Computed values

DFT-r2SCAN gives a (010)-oriented Zr2PtGe surface in P21/m (7.8-Å-thick slab) a mean nearest-neighbour distance of 2.647 Å, a film thickness (nucleus to nucleus) of 6.150 Å and a shortest interatomic contact of 2.624 Å.
DFT-r2SCAN predicts that Ga substituting for Sn (site 3 of 3) in SrSn5Te6 in C2/m (1 in 15) has a calculated widest gap in the density of states around EF of 0.598 eV and a calculated E_gap (HOMO-LUMO) of 0.000 eV.